First-principles data

Crystal; Case; Functional; Remark; Result
reaction H₂* → 2 H* on Al-terminated Al₃Ti(110) precovered with 8.6 I per nm²; supercell area of 1.4 nm²; r2SCAN+rVV10//rev-vdW-DF2; "not checked against measurements; the surface itself rearranges; the layer rearranges into a lower form than its reference; an adsorbed state may be short-lived; the layer has a lower arrangement that the search missed; the search may have missed a lower arrangement of the layer; may include a further rebuilding of the surface"; reaction energy with each species adsorbed separately -0.62 eV
non-crystalline TiSi₂O₆; reaction Si-O + H2O → Si-OH + H-O of one molecule with one Si-O bond, for one 1.66 Å Si–O bond chosen for a low-energy transition state, attacked Si bonded to 4 O, leaving O bonded to 1 Si and 1 Ti with a bond angle of 142°; r2SCAN+rVV10; "this method missed its lab check on reaction energies; a learned potential made the glass; other bonds change too; the search is unsure in glasses with a metal; counted from a lower form of the glass"; ΔE_r with respect to the isolated gas molecule and the empty glass host (exothermic if < 0) -0.77 eV
reaction Al(iPr-amd)(C2H5)* → Al(iPr-amd)* + C2H5* on Al-terminated Ni2Al3(10-11); iPr-amd: N,N'-diisopropylacetamidinate; optB88-vdW//rev-vdW-DF2; this method puts whole depositions too far uphill; reaction energy with each species adsorbed separately 0.29 eV
amorphous SiO₂ with 4.1 × 10¹⁴ OH groups/cm²; "reaction O-H* + O-Zr(NEt2)3* → (O)2Zr(NEt2)2* + HNEt2 (later ligand exchange; following O-H* + Zr(NEt2)4 → O-Zr(NEt2)3* + HNEt2; the grafted Zr is bonded to one O of the surface), cell area 1.45 nm²"; HSE06-D3(BJ)//r2SCAN+rVV10; "not checked against measurements; one patch of a glass that a learned potential made"; ΔE_r (to separated products, best site found) -0.21 eV
chlorinated monoclinic HfO₂(-111) surface at a Cl coverage of 9.2 nm⁻²; ligand transfer Cl* + H(Me2amd) → Me2amd* + HCl (Me2amd = N,N'-dimethylacetamidinate), which hands Me2amd to a top Hf atom (originally bonded to 4 O and 3 Cl), 1.31 nm² supercell; HSE06-D3(BJ)//r2SCAN+rVV10; "not checked against measurements; a far lower form of the product probably exists; a surface atom is also pulled from its site; includes the strain of a crowded layer; the product has a lower form"; net reaction energy including product desorption, relative to the separated reactants 1.58 eV
α-AlF3(11-20); ligand transfer F* + SiHCl(CH3)2 → Cl* + SiHF(CH3)2, which hands Cl to a top Al atom (originally bonded to 5 F), 1.39 nm² cell; r2SCAN+rVV10; "not checked against measurements; the ligand ends on another atom"; "net reaction energy including product desorption, relative to the separated reactants -0.12 eV; E_des of the gaseous product 0.61 eV"
reaction Al(N(CH3)2)* → Al* + N(CH3)2* on Al/Cu-terminated θ-CuAl2(101); -; r2SCAN+rVV10//rev-vdW-DF2; this method puts whole depositions too far uphill; reaction energy with each species adsorbed separately -0.09 eV
the reaction HfCp2(NH)Cl* → HfCp2NCl* + H* on Hf/N-terminated HfN(100); -; rev-vdW-DF2; this method puts whole depositions too far uphill; reaction energy with each species adsorbed separately 0.26 eV
H₂* → 2 H* on aluminum/iridium-terminated IrAl(110) precovered with 8.8 chlorine atoms per square nanometre; supercell area of 1.02 nm²; RPBE//rev-vdW-DF2; "not checked against measurements; the surface itself rearranges"; reaction energy with each species adsorbed separately -0.11 eV
non-crystalline Al₂SiO₅; reaction Al-O + NH3 → Al-NH2 + H-O of one molecule with one Al-O bond, for one representative 1.8 Å Al–O bond, attacked Al coordinated by 4 O, leaving O by 3 Al, at 123° and 127° to the breaking bond; PBE0-D3(BJ) on r2SCAN+rVV10 geometries; "the same calculation in r2SCAN+rVV10 missed its lab check on reaction energies; a learned potential made the glass; other bonds change too; the search is unsure in glasses with a metal; the attacked bond doesn't fully break"; ΔE_r with respect to the isolated gas molecule and the empty glass host (exothermic if < 0) 2.22 eV
MoBr₂* + H* -> MoBr* + HBr* on Mo/Si-terminated tetragonal MoSi₂ (110); -; rev-vdW-DF2; this method puts whole depositions too far uphill; reaction energy with each species adsorbed separately 1.85 eV
dissociation of adsorbed SiHC(CH₃)(NCH₃)₂ into adsorbed SiC(CH₃)(NCH₃)₂ and H on Ni(111); -; r2SCAN+rVV10//rev-vdW-DF2; not checked against measurements; reaction energy with each species adsorbed separately 0.11 eV
dissociative step O₂* → 2 O* on the Ir(111) slab precovered to 1.9 hfac nm⁻²; 1.61 nm² cell, hfac: hexafluoroacetylacetonate; optB88-vdW//rev-vdW-DF2; not checked against measurements; reaction energy with each species adsorbed separately -2.30 eV
Ge(110) surface with each topmost Ge atom bonded to one H atom; etch step (*Ge)(*GeH)2GeF + F2(g) → (*GeH)2GeF2 + *GeF (F2 breaking the Ge-Ge back bond), cell area 1.36 nm²; rev-vdW-DF2//r2SCAN+rVV10; not checked against measurements; energy change on forming the product from the separated reactants -5.91 eV
loss of one Cl atom from adsorbed SiCl₃N(CH₃)₂ to the Si/Ti-terminated Ti₅Si₃(0001) surface, leaving SiCl₂N(CH₃)₂* and Cl*; -; optB88-vdW//rev-vdW-DF2; "not checked against measurements; the program warned about an electronic state"; reaction energy with each species adsorbed separately -3.90 eV
fluorinated wurtzite ZnO(10-10), with 11.9 F per nm²; ligand transfer F* + SiHCl3 → Cl* + SiHFCl2, which hands Cl to a top Zn atom (originally bonded to 4 F and 1 O), 1.34 nm² cell; r2SCAN+rVV10; "not checked against measurements; the ligand ends on another atom; the surface is metastable, as it has a lower form"; net reaction energy including product desorption, relative to the separated reactants -1.09 eV